DFT results

Formula	Space group	Theory	V/N [Å³ per atom]
YZrIn2	Fm-3m	WC	23.6